Calculated properties

formula, symmetry, method, result
Mg6InGa5, Immm, r²SCAN, λ_dip (reflectance) 560 nm; reflectance R(λ_dip) 69 %
Rb10Au4S, R-3m, r²SCAN, n(Rb 4p) per atom summed over filled states 6.0; occupied Rb 4p band centre relative to E_F -13.26 eV; n(Au 5d) per atom summed over filled states 9.9; occupied Au 5d band centre relative to E_F -4.18 eV; n(S 3p) per atom summed over filled states 5.4; occupied S 3p band centre relative to E_F -2.66 eV
tetrachlorodiborane(4), No. 61, r2SCAN+rVV10 shifted to the HSE06 gap, photon energy at which the direct absorption coefficient reaches 1 μm⁻¹ 4.12 eV; computed absorption onset relative to the band gap 0.12 eV; photon energy at which the direct absorption coefficient reaches 10 μm⁻¹ 4.52 eV; 589 nm absorption coefficient due to k-conserving transitions 0.00 per μm; photovoltaic efficiency limit of a 0.5 μm film from direct optical transitions 0.0 %
CrCl3·6H2O, No. 167, r2SCAN+U+rVV10, electric field gradient V_zz at Cr -0.64 ×10²¹ V/m²; Cr quadrupolar asymmetry parameter η_Q 0.00; magnitude of C_Q(Cr) 2.32 MHz; max. NQR freq. (Cr) 1.16 MHz; electric field gradient V_zz at O -14.6 ×10²¹ V/m²; O quadrupolar asymmetry parameter η_Q 0.47